First-principles data

- AgRuO₄ (I4₁/a, #88), bands: r2scan, kelvin: 600: r2SCAN+DMFT on the frontier bands at 600 K, paramagnetic single-axis long-lived local moment of the paramagnetic phase with the frontier bands treated in DMFT 1 Bohr magnetons
- layered perovskite Sr₂VO₄, u: 3.1, j: 0.48, bands: r2scan, kelvin: 600: r2SCAN+DMFT on the frontier bands at 600 K with U = 3.1 eV and J = 0.48 eV, paramagnetic single-axis long-lived local moment of the paramagnetic phase with the frontier bands treated in DMFT 0.6 Bohr magnetons